First-principles data

Crystal & Space group & Case & Theory & Remark & WF [eV] \\
\hline
La2PdCuO6 & - & (11-20) film, about 8 Å thick & PBEsol+U & doubtful & 5.8 \\
CaNi2P4 & Fddd & (100) surface, 6.4 Å film & PBEsol & - & 4.4 \\
(10-11)-oriented Pt$_{2}$Sn$_{5}$ surface & R-3m, no. 166 & slab thickness = 3.9 Å & r2SCAN & - & 4.4 \\
Fe & - & (0001) film, about 8 Å thick, with Ni for the outermost Fe & r2SCAN & - & 4.8 \\
(101)-oriented ZrCo$_{2}$Ni$_{4}$ surface & I4/mmm, no. 139 & slab thickness = 7.3 Å & HISS & doubtful & 4.4 \\
(100)-oriented Mg$_{2}$LaInSi surface & I4mm, no. 107 & slab thickness = 8.8 Å & PBEsol & - & 3.7 \\
(010)-oriented ScMoB$_{2}$ surface & Amm2, no. 38 & slab thickness = 4.9 Å & HSE06 & - & 3.6 \\
(001)-oriented Ti$_{6}$CN$_{2}$ surface & P4$_{2}$/mnm, no. 136 & slab thickness = 9.1 Å & r²SCAN+D3(BJ)-ATM & - & 3.0 \\
(101)-oriented La$_{2}$NiAl$_{4}$Ge$_{2}$ surface & I4/mmm, no. 139 & slab thickness = 4.1 Å & HSE06 & - & 3.4 \\
SrScHfPt2 & - & (100) film, about 9 Å thick & r²SCAN-L & - & 3.4 \\
(100)-oriented ScCuB surface & Cmcm, no. 63 & slab thickness = 6.8 Å & r²SCAN+D3(BJ)-ATM & - & 4.0 \\
(11-20)-oriented Sc$_{2}$ZrN$_{2}$ surface & R-3m, no. 166 & slab thickness = 11.2 Å & HSEsol & - & 3.1 \\